Calculated properties

PBEsol at r2SCAN's lattice predicts that Au on Si's site next to N on Si's site in diamond cubic Si (Fd-3m) (charge -1, Cs symmetry, local vibrational mode: the highest of 2) has a harmonic mode frequency ω (64-site supercell, Brillouin zone sampled at one point) of 636 1/cm.

rev-vdW-DF2 gives the band of the C-O stretch of CO bonded to Mo (the lower in wavenumber of 2 such; 4 modes per cell) at the reacting site after the step Mo(CO)6 → Mo(CO)5* + CO on hydroxylated (101) face of α-cristobalite SiO₂ with 4.9 OH nm⁻² present as single silanols (A_cell = 1.6 nm²) (remark: such values missed their lab check in r2SCAN+rVV10; the product may have lower forms) an intensity-weighted centroid of the harmonic frequencies of 1940 1/cm.

r2SCAN meta-GGA predicts that a pair made of a Si dopant on a Hf site and a C dopant on an O site in m-HfO₂ (charge -2, at a 4-fold site of O, C1 symmetry, local vibrational mode: the 2nd highest of 2, shared by the defect's Si and C) (remark: its lab check passed, but had no case like this; may lie within the host's longitudinal optical band) has a harmonic vibrational frequency of 854 1/cm, a harmonic vibrational frequency with silicon-30 substituted for the defect's silicon-28 atom of 850 1/cm, a harmonic LVM frequency (defect carbon as ¹³C instead of ¹²C) of 832 1/cm and a harmonic wavenumber after ¹⁶O → ¹⁸O isotopic substitution of one oxygen atom 2.77 Å from the defect's carbon of 852 1/cm.

r2SCAN meta-GGA gives C on Si's site next to O on N's site in beta-Si3N4 (P63/m) (charge -2, C1 symmetry, local vibrational mode: the 2nd highest of 2 found about its light atoms, in a phonon gap) (remark: its lab check passed, but had no case like this; may lie within the host's longitudinal optical band) a harmonic vibrational frequency of 761 1/cm and a harmonic LVM frequency (defect carbon as ¹³C instead of ¹²C) of 754 1/cm.